Calculations on monoclinic Al5Co2MnPtAu (Pm) (in the unit cell of Al5Co2MnPtNi) with PBEsol yield an average nearest-neighbor distance of 2.444 angstrom and an average nearest-neighbor distance at the 14-coordinate Au site of 2.733 angstrom.
Calculations on orthorhombic ordered Mg0.25Zn0.75O (Pmm2) ((001) biaxial strain, ε∥ = +1.5%, ε⊥ = 0) with SCAN yield a strain energy of 5.459 meV atom⁻¹ and a mean biaxial stress (tension positive) of 4.797 GPa.
Calculations on hexagonal InN (indium nitride) (P-6m2) with GFN1-xTB (tight binding) (remark: doubtful: the cell is unstable against strain in DFT) yield a Hill shear modulus of 21.18 GPa, a Young's modulus E in the Hill approximation of 59.55 GPa and a ν_VRH of 0.406.
With PBE, we obtain for 19H-SiC (P3m1) a calculated Eg (direct) of 3.086 eV. Experimentally, SiC (3C, F-43m) has a smallest direct gap of 6.0 eV (298 K).